First-principles data

Q: What does r2SCAN give for RuCoLa2Ge2 (P-4m2, no. 115) (remark: metallic, and in good metals electrons carry most of the heat)?
A: The bulk-to-shear modulus ratio is 1.77, the P-wave velocity VP is 3.91 km/s, the vt is 2.22 km/s, the vm is 2.47 km/s, the θ_Debye is 265 K and the minimum lattice thermal conductivity is 0.60 W/(m K).

Q: What does r²SCAN+rVV10 give for C28H28N2NiO2S4 (P-1, no. 2)?
A: The average net Bader charge per N atom is -1.32 e, the average net Bader charge per H atom is 0.06 e, the average net Bader charge per Ni atom is 0.99 e, the average net Bader charge per C atom is 0.08 e, the average net Bader charge per O atom is -1.15 e and the average net Bader charge per S atom is -0.03 e.

Q: What does r²SCAN+U give for Cr3SbP6O24 (P1, no. 1)?
A: The average atomic basin volume of chromium from Bader analysis is 6.5 Å³, the average atomic basin volume of antimony from Bader analysis is 8.5 Å³, the average atomic basin volume of phosphorus from Bader analysis is 2.7 Å³ and the average atomic basin volume of oxygen from Bader analysis is 15.2 Å³.

Task: estimate the r2SCAN result for NpPa2K3N6 (C2/m, no. 12).
Answer: E_f -1.29 eV per atom

Task: estimate the r2SCAN result for CsAgPbF6 (P312).
Answer: electron mass m* in the basal (ab) plane 1.0 m_0 and me* along c 1.4 m_0

Task: estimate the r²SCAN+U result for Cs2LiCeBr6 (Fm-3m).
Answer: average atomic basin volume of cesium from Bader analysis 41.3 Å³, average atomic basin volume of lithium from Bader analysis 4.0 Å³, average atomic basin volume of cerium from Bader analysis 20.5 Å³ and average atomic basin volume of bromine from Bader analysis 41.7 Å³

Q: What does r²SCAN+U give for NpNaCsF6 (P-31c, no. 163)?
A: The per-atom electron population of the occupied Cs(5p) states is 6.0, the occupied Cs 5p band centre relative to the VBM is -6.45 eV, the per-atom electron population of the occupied Np(6d) states is 1.2, the occupied Np 6d band centre relative to the VBM is -4.25 eV, the per-atom electron population of the occupied Np(5f) states is 3.6 and the occupied Np 5f band centre relative to the VBM is -0.77 eV.

Q: What does r²SCAN+U give for FeNi3Y4O12 (P-1, no. 2)?
A: The Y 4d contribution to N(EF) in states per eV per Y atom is 0.015, the Ni 3d contribution to N(EF) in states per eV per Ni atom is 0.17, the Fe 3d contribution to N(EF) in states per eV per Fe atom is 0.16 and the O 2p contribution to N(EF) in states per eV per O atom is 0.14.

Task: estimate the r2SCAN result for HfCa2O4 (Pbca, no. 61).
Answer: pressure coefficient of the band gap dE_g/dP 12.0 meV/GPa, calculated dE_g/d ln V -1.64 eV, calculated derivative of the smallest direct gap with respect to ln V -1.56 eV and bulk modulus B 136 GPa

Task: estimate the r2SCAN result for PtRhTa6 (Pm-3, no. 200).
Answer: elastic constant C11 465 GPa, elastic constant C12 127 GPa and elastic constant C44 87.5 GPa

Q: What does r²SCAN+rVV10 give for PaMg2Rb3Se6 (C2/m, no. 12)?
A: The nearest-neighbour bond length d(Mg–Se) is 2.79 Å, the nearest-neighbour bond length d(Pa–Se) is 2.79 Å and the nearest-neighbour bond length d(Rb–Se) is 3.38 Å.

Task: estimate the r2SCAN result for CuCrHfS4 (Imma).
Answer: atomic volume 18.7 Å³ per atom

Task: estimate the r²SCAN+rVV10 result for (H3O)SbBr6·2H2O (P2_1/c, no. 14).
Answer: energy above the hull (EAH) 0.0 meV atom⁻¹, atomization energy per atom 2.96 eV per atom, ρ 3.65 g/cm^3 and ΔEf with SOC -0.808 eV per atom

Q: What does r2SCAN give for GaRh3Y4 (Pmm2, no. 25)?
A: The perceptual lightness L* is 79, the a* is 0.00, the CIELAB yellow-blue coordinate b* is 4 and the C* (CIELAB color) is 4.

Task: estimate the r2SCAN result for ZnAgHf (P4/nmm, no. 129).
Answer: per-atom electron population of the occupied Hf(5d) states 3.3, occupied Hf 5d band center relative to the Fermi level -1.90 eV, per-atom electron population of the occupied Ag(4d) states 9.9, occupied Ag 4d band center relative to the Fermi level -4.98 eV, per-atom electron population of the occupied Zn(3d) states 10 and occupied Zn 3d band center relative to the Fermi level -7.58 eV

Task: estimate the r²SCAN+U+rVV10 result for CdFeI4 (I-4).
Answer: average electron effective mass 13.00 m_0

Q: What does r2SCAN give for Cu3SrSb2 (C2/m, no. 12)?
A: The average atomic basin volume of strontium from Bader analysis is 20.3 Å³, the average atomic basin volume of copper from Bader analysis is 14.5 Å³ and the average atomic basin volume of antimony from Bader analysis is 31.5 Å³.

Task: estimate the r2SCAN result for BiPt4P (C2/m, no. 12).
Answer: ε2 at 3 eV excluding the intraband (Drude) term 15 and ε2 at 5 eV excluding the intraband (Drude) term 10

Task: estimate the r2SCAN result for Zr(HPO4)2 (I41cd).
Answer: Zr-site Vzz 1.34 ×10²¹ V/m², quadrupole asymmetry parameter for zirconium 0.48, Zr quadrupolar coupling magnitude 5.72 MHz, position of the highest-frequency peak in the zirconium NQR spectrum 1.65 MHz, H-site Vzz 3.83 ×10²¹ V/m² and quadrupole asymmetry parameter for hydrogen 0.10

Task: estimate the r2SCAN result for Zn8IrRh2 (Immm, no. 71).
Answer: E_f -0.31 eV per atom

Task: estimate the r2SCAN result for SnZrO4 (C2/c, no. 15).
Answer: elastic constant C46 -3.3 GPa

Task: estimate the r²SCAN+rVV10 result for C6H6KLiO7 (P-1, no. 2).
Answer: energy above the hull (EAH) 120 meV atom⁻¹, atomization energy per atom 4.97 eV per atom and ρ 1.99 g/cm^3

Q: What does r2SCAN give for BaV(BF4)F6 (Pnma)?
A: The ρ is 3.20 g/cm^3.

Task: estimate the r²SCAN+U result for CrS2O8 (P1, no. 1).
Answer: Curie point temperature 152 K, magnetic transition temperature (MFA) 245 K, Weiss temperature 218 K, bandwidth of the spin-wave dispersion 136 meV, spin-wave stiffness 224 meV Å² and exchange stiffness 1.3 pJ/m

Task: estimate the r2SCAN result for Sr2CuAuAl4 (Amm2).
Answer: real permittivity ε′ at 633 nm 0.72 and imaginary part of the dielectric constant at a wavelength of 633 nm 15

Q: What does r2SCAN give for ZrInBa2O6 (P4/mmm, no. 123)?
A: The worst-axis ρ0λ is 31.4 ×10⁻¹⁶ Ω m² and the current spin polarization is -94 %.

Q: What does r2SCAN give for Zr5NbRh4 (P4/mmm)?
A: The ε2 at 3 eV excluding the intraband (Drude) term is 13 and the ε2 at 5 eV excluding the intraband (Drude) term is 13.

Task: estimate the r²SCAN+U result for Cr2ScYO8 (F222, no. 22).
Answer: atomic volume 12.4 Å³ per atom

Task: estimate the r²SCAN+rVV10 result for NpInSr2S6 (P2_1/c, no. 14).
Answer: atomic volume 24.4 Å³ per atom

Task: estimate the r²SCAN+rVV10 result for Ir2Sr3Sb3 (Cmcm, no. 63).
Answer: R(450 nm) 36 %, R(550 nm) 39 %, R(633 nm) 39 % and R(650 nm) 40 %

Task: estimate the r2SCAN result for InPd6As (P4/mmm, no. 123).
Answer: Fermi-level density of states 0.29 per eV per atom

Q: What does r²SCAN+rVV10 give for SnAu3Ba2Sb4 (P-4m2, no. 115)?
A: The Drude plasma energy ħΩ_p is 4.21 eV, the rms electron group velocity at EF is 8.15 ×10⁵ m/s, the figure of merit ρ0λ is 25.7 ×10⁻¹⁶ Ω m², the ħω_p,min is 1.08 eV, the largest principal value of ωp is 5.10 eV and the product of resistivity and electron mean free path along the most favourable axis is 18.0 ×10⁻¹⁶ Ω m².